At the r2SCAN level, hexagonal YbCd2 (P63/mmc, no. 194) shows a mean Bader basin volume V_Bader of Yb of 19.9 Å³ and a mean Bader basin volume V_Bader of Cd of 26.3 Å³.
At the r²SCAN+rVV10 level, C7H14Cl2N6OS2 (P-1) shows a CBM effective mass of 9.50 m₀.
According to r²SCAN+U+rVV10, monoclinic Ti3Br7Cl (Cm, no. 8) has a net magnetization of 0.36 Bohr magnetons per atom.
According to r2SCAN, hexagonal Ba2Pt12Ga7 (P-6, no. 174) has a total DOS at the Fermi energy calculated with SOC of 0.43 per eV per atom.